Calculated properties

Calculations on HfI4 adsorbed on a full inhibitor layer of bis(dimethylamino)dimethylsilane (bound by SiMe2(NMe2)2 → SiC4H12N* + C2H6N*; 1.3 per nm²), less one molecule per cell, on clean (110) surface of tungsten (1.48 nm² periodic slab model) with r2SCAN+rVV10 (remark: not checked against measurements) yield a molecular adsorption energy (negative if bound) of -4.54 eV.
Calculations on the reaction Si2H6(g) → Si2H5* + H* (dissociative adsorption) at the two atoms of one dimer (bare Ge and bare Ge) on clean, fully strained Si$_{0.75}$Ge$_{0.25}$(001)-2×1, lattice-matched in plane to Si (strain −1.0%) (2.36 nm² simulation cell) with transition-state theory on rev-vdW-DF2//r2SCAN+rVV10 (remark: r2SCAN+rVV10 missed its lab check on barriers; one random arrangement of the alloy) yield a log k (base 10, s⁻¹) referenced to the adsorbed state, T = 800 °C of 9.1 and a log k (base 10, s⁻¹) referenced to the adsorbed state, T = 1000 °C of 9.5.